First-principles data

| Crystal | Space group | Method | Result |
|---|---|---|---|
| AlNO2Zn2 | Cmc2_1 | r²SCAN shifted to the HSE06 gap | index of refraction along a at a wavelength of 589 nm 2.00; b-axis refractive index at 589 nm 1.99; index of refraction for c-polarized light (589 nm) 2.01 |
| AlAs2BaLi | C2/m | r²SCAN shifted to the HSE06 gap | index of refraction along a at a wavelength of 589 nm 3.22; b-axis refractive index at 589 nm 3.48; n(589 nm, E ⊥ ab) 3.59 |
| RbSeTeU | R3m | r²SCAN+rVV10 shifted to the HSE06 gap | ordinary-ray index of refraction at a wavelength of 589 nm 1.79; index of refraction for c-polarized light (589 nm) 2.22 |
| langasite-type Al3Ca3NbO14Si2 | - | r²SCAN shifted to the HSE06 gap | ordinary-ray index of refraction at a wavelength of 589 nm 1.77; index of refraction for c-polarized light (589 nm) 1.81 |
| Br8Pb3Sr | R-3m | r²SCAN shifted to the HSE06 gap+SOC | ordinary-ray index of refraction at a wavelength of 589 nm 2.27; index of refraction for c-polarized light (589 nm) 2.15 |
| L-FMg2N | - | r²SCAN shifted to the HSE06 gap | ordinary-ray index of refraction at a wavelength of 589 nm 1.84; index of refraction for c-polarized light (589 nm) 1.89 |
| CuO9P3 | Cc | r²SCAN shifted to the HSE06 gap | refractive index at 589 nm in a direction 53° from the a axis 2.06; b-axis refractive index at 589 nm 2.13; n(589 nm) at 17° from c 2.42 |
| ordered Rb0.5Li0.5PbBr3 | R3 | r²SCAN+rVV10 shifted to the HSE06 gap | ordinary-ray index of refraction at a wavelength of 589 nm 2.14; index of refraction for c-polarized light (589 nm) 2.13 |
| Ba2Cd2P3 | C2/m | r²SCAN+rVV10 shifted to the HSE06 gap | b-axis refractive index at 589 nm 3.44; refractive index at 589 nm in a direction 6° from the a axis 3.62; refractive index at 589 nm nearly normal to the ab plane 3.93 |
| CdFeI4 | I-4 | r²SCAN+U+rVV10 shifted to the HSE06 gap | ordinary-ray index of refraction at a wavelength of 589 nm 2.15; index of refraction for c-polarized light (589 nm) 2.13 |
| ordered In0.5Al0.5N | Pmc2_1 | r²SCAN shifted to the HSE06 gap | index of refraction along a at a wavelength of 589 nm 2.34; b-axis refractive index at 589 nm 2.38; index of refraction for c-polarized light (589 nm) 2.39 |
| BaAsN | P-6m2 | r²SCAN+rVV10 shifted to the HSE06 gap | ordinary-ray index of refraction at a wavelength of 589 nm 2.33; index of refraction for c-polarized light (589 nm) 1.97 |
| SrCe2ZnN4 | Cmcm | r²SCAN shifted to the HSE06 gap | index of refraction along a at a wavelength of 589 nm 3.11; b-axis refractive index at 589 nm 3.05; index of refraction for c-polarized light (589 nm) 3.04 |
| Ag3Cl7Pd | Cm | r²SCAN+rVV10 shifted to the HSE06 gap | n(589 nm) at 16° from c 2.49; refractive index at 589 nm in a direction 18° from the a axis 2.45; b-axis refractive index at 589 nm 2.41 |
| C20H20Br2CuN4O4 | P-1 | r²SCAN+rVV10 shifted to the HSE06 gap | refractive index at 589 nm in a direction 29° from the a axis 1.61; n(589 nm) at 40° from c 1.83; real part of the refractive index at 589 nm with the electric field 47° off the b axis 1.91 |
| C16H16N6 | P21/c | r²SCAN+rVV10 shifted to the HSE06 gap | b-axis refractive index at 589 nm 1.97; n(589 nm) at 26° from c 2.16; refractive index at 589 nm in a direction 33° from the a axis 2.24 |